DFT results

ωB97M-V/SMD//B3LYP-D4 gives the H$_3$O⁺-assisted cleavage of the Si-Si bond in the silicon model cluster SiHF$_2$-SiH$_3$ by HF in water (1 M pre-complexed etchant, +3 explicit H2O, associative route) (remark: this method missed its lab check) an electronic energy of the reactant complex relative to the separated reactants of -28.4 kJ/mol, an electronic energy of the first transition state relative to the separated reactants (Si-F forms) of -25.1 kJ/mol, an electronic energy of the intermediate relative to the separated reactants (adduct) of -35.3 kJ/mol, an electronic energy of the second transition state relative to the separated reactants (Si-Si breaks and H transfer) of 47.6 kJ/mol and an electronic energy of the product complex relative to the separated reactants of -157.0 kJ/mol.

ωB97M-V/SMD//B3LYP-D4 gives the wet-etch step in which aqueous OH⁻ with N(CH$_3$)$_4$⁺ cleaves the Ge-Ge bond of Ge(GeH$_3$)$_3$-GeH$_3$ (cluster model of Ge) (adduct-free direct pathway, 1 M etchant as a preformed complex, 3 added explicit waters) (remark: this method missed its lab check) an electronic energy of the reactant complex relative to the separated reactants of -33.5 kJ/mol, an electronic energy of the intermediate relative to the separated reactants (with the bond broken and a new group on the center) of 19.9 kJ/mol, an electronic energy of the second transition state relative to the separated reactants (H transfer) of 57.8 kJ/mol and an electronic energy of the product complex relative to the separated reactants of -8.9 kJ/mol.

ωB97M-V/SMD//B3LYP-D4 predicts that cleavage of the Si–O bond by the oxygen atom of NH$_2$OH in a SiF$_3$-OSiH$_3$ cluster representing SiO$_2$ in water (with 3 extra explicit water molecules and 1 M etchant, via an associative route) (remark: this method missed its lab check) has an electronic energy of the reactant complex relative to the separated reactants of -32.7 kJ/mol, an electronic energy of the first transition state relative to the separated reactants (Si-O forms) of -33.0 kJ/mol, an electronic energy of the first intermediate relative to the separated reactants (adduct) of -39.2 kJ/mol, an electronic energy of the second transition state relative to the separated reactants (H transfer) of -26.0 kJ/mol, an electronic energy of the second intermediate relative to the separated reactants (adduct) of -79.7 kJ/mol and an electronic energy of the third transition state relative to the separated reactants (Si-O forms) of -67.5 kJ/mol.

ωB97M-V/SMD//B3LYP-D4 gives Si–N bond cleavage in the silicon nitride cluster model Si(NHSiH$_3$)(OH)$_2$-NHSiH$_3$ by two HF molecules in aqueous solution (1 M pre-complexed etchant, +3 explicit H2O, associative route) (remark: this method missed its lab check) an electronic energy of the reactant complex relative to the separated reactants of -50.0 kJ/mol, an electronic energy of the first transition state relative to the separated reactants (Si-F forms) of -29.2 kJ/mol, an electronic energy of the first intermediate relative to the separated reactants (adduct) of -92.1 kJ/mol, an electronic energy of the second intermediate relative to the separated reactants (adduct) of -93.2 kJ/mol, an electronic energy of the second transition state relative to the separated reactants (Si-N breaks) of -71.8 kJ/mol and an electronic energy of the product complex relative to the separated reactants of -113.6 kJ/mol.

ωB97M-V/SMD//B3LYP-D4 gives the aqueous cleavage of the Hf-O bond of Hf(OH)3-OY(OH)2(H2O) (a cluster model of doped or mixed HfO2) by F⁻ (3 further explicit waters, etchant at 1 mol/L, a path on which the metal first binds the new group) (remark: this method missed its lab check; includes the metal's uptake of water; the metal may hold too few waters; forms with a further bridge, which can be much lower, were left out) an electronic energy of the reactant complex relative to the separated reactants of -174.2 kJ/mol, an electronic energy of the first transition state relative to the separated reactants (Hf-F forms) of -148.8 kJ/mol and an electronic energy of the product complex relative to the separated reactants of -159.2 kJ/mol.

ωB97M-V/SMD//B3LYP-D4 gives hydrolysis of the Al–N bond in the AlN cluster model Al(OH)$_2$(H$_2$O)-NH$_2$ by H2O in aqueous solution (microsolvated by 3 additional waters, hydrolysis in pure water) (remark: this method missed its lab check; includes the metal's uptake of water; the metal may hold too few waters) an electronic energy of the reactant complex relative to the separated reactants of -55.1 kJ/mol, an electronic energy of the transition state relative to the separated reactants (Al-N breaks) of -9.5 kJ/mol and an electronic energy of the product complex relative to the separated reactants of -60.4 kJ/mol.

ωB97M-V/SMD//B3LYP-D4 predicts that the aqueous cleavage of the Ge-Si bond of GeH2F-SiH3 (a cluster model of SiGe) by HF2⁻ (3 further explicit waters, etchant at 1 mol/L, associative path) (remark: this method missed its lab check) has an electronic energy of the reactant complex relative to the separated reactants of -37.3 kJ/mol, an electronic energy of the first intermediate relative to the separated reactants (adduct) of -38.5 kJ/mol, an electronic energy of the second intermediate relative to the separated reactants (with the bond broken and a new group on the center) of 99.0 kJ/mol, an electronic energy of the third transition state relative to the separated reactants (Ge-F forms and 2 H transfers) of 98.9 kJ/mol and an electronic energy of the product complex relative to the separated reactants of -72.6 kJ/mol.